Calculated properties

According to r²SCAN, trigonal MnCo$_{3}$GaAl (No. 156) has an incompressibility of 168 GPa.
At the r²SCAN level, rhombohedral Mn$_{3}$OsIr$_{8}$B$_{4}$ (No. 160) shows a formation energy of -0.3 eV/atom.
At the r²SCAN level, tetragonal Sr$_{3}$PtN$_{2}$S$_{2}$ (No. 115) shows a formation energy of -1.3 eV/atom.
According to r²SCAN, orthorhombic Cu$_{2}$Mg$_{2}$O$_{3}$ (No. 35) has a mean atomic volume of 10 Å3/atom.
At the r²SCAN level, monoclinic Dy$_{2}$MgS$_{4}$ (No. 12) shows a volumetric mass density of 5.22 g/cm^3 and a signed distance to the hull of all other phases (positive above) of 44 meV per atom. When Dy2MgS4 (MnY2S4 type, Cmc21) is measured, the density is 5.26 g/cm³ (X-ray).
At the r²SCAN level, orthorhombic ordered Sc$_{0.5}$Ga$_{0.5}$N (No. 31) shows a net spin moment of 0.0 μB per atom.
According to HSE, monoclinic Cu$_{5}$Ti$_{5}$Ta$_{4}$VO$_{25}$ (No. 4) has a calculated bandgap energy of 1.7 eV.
According to r²SCAN+rVV10, CrCl2 (P21/c) has a volumetric mass density of 3.20 g/cm^3, a signed distance to the hull of all other phases (positive above) of 38 meV per atom and a crystal binding energy relative to isolated atoms of 3.53 eV/atom. In experiments on CrCl2 (Pnnm), the cohesive energy is 3.58 eV per atom (heats of formation). In experiments on CrCl2 (orthorhombic, Pnnm), the density is 2.878 g/cm³.
According to r²SCAN, a (012)-oriented surface of orthorhombic Nb$_{5}$MoBiSb (No. 25) has a surface formation energy of 2.1 J/m2.
At the r²SCAN level, rhombohedral Ag$_{3}$Fe$_{3}$Sc$_{2}$O$_{3}$F$_{12}$ (No. 155) shows a volumetric mass density of 4.32 g/cm^3, a signed distance to the hull of all other phases (positive above) of 79 meV per atom and a crystal binding energy relative to isolated atoms of 4.70 eV/atom.
According to r²SCAN+U, Y2CuFeO5 (P31m) has a formation energy of -2.8 eV/atom.
At the r²SCAN level, GeRuO3 (P-3m1) shows a mean atomic volume of 12 Å3/atom.